Computed values

1. potassium lithium gallium fluoride K2LiGa3F12 [R-3m]: r2SCAN average atomic basin volume of potassium from Bader analysis 23.8 Å^3, average atomic basin volume of lithium from Bader analysis 2.9 Å^3, average atomic basin volume of gallium from Bader analysis 6.4 Å^3, average atomic basin volume of fluorine from Bader analysis 15.1 Å^3
2. Pd3BBi [Pm-3m]: r2SCAN average atomic basin volume of palladium from Bader analysis 17.0 Å^3, average atomic basin volume of boron from Bader analysis 7.3 Å^3, average atomic basin volume of bismuth from Bader analysis 21.6 Å^3
3. NiMnTe [F-43m]: r2SCAN average atomic basin volume of nickel from Bader analysis 13.9 Å^3, average atomic basin volume of manganese from Bader analysis 12.9 Å^3, average atomic basin volume of tellurium from Bader analysis 27.0 Å^3
4. Sc2HfCu [P4/mmm]: r2SCAN average atomic basin volume of scandium from Bader analysis 12.9 Å^3, average atomic basin volume of hafnium from Bader analysis 31.2 Å^3, average atomic basin volume of copper from Bader analysis 23.3 Å^3
5. Sr2FeZrO6 [Fm-3m]: r2SCAN+U average atomic basin volume of strontium from Bader analysis 16.2 Å^3, average atomic basin volume of iron from Bader analysis 6.7 Å^3, average atomic basin volume of zirconium from Bader analysis 9.6 Å^3, average atomic basin volume of oxygen from Bader analysis 13.1 Å^3
6. NbZn [P4/mmm]: r2SCAN average atomic basin volume of niobium from Bader analysis 16.1 Å^3, average atomic basin volume of zinc from Bader analysis 15.6 Å^3
7. Ca-Mg-Zn compound CaMgZn4 [F-43m]: r2SCAN average atomic basin volume of calcium from Bader analysis 13.7 Å^3, average atomic basin volume of magnesium from Bader analysis 7.7 Å^3, average atomic basin volume of zinc from Bader analysis 21.5 Å^3
8. potassium sodium protactinium selenide K2NaPaSe4 [P2/m]: r2SCAN+rVV10 average atomic basin volume of potassium from Bader analysis 21.7 Å^3, average atomic basin volume of sodium from Bader analysis 9.5 Å^3, average atomic basin volume of protactinium from Bader analysis 20.4 Å^3, average atomic basin volume of selenium from Bader analysis 40.0 Å^3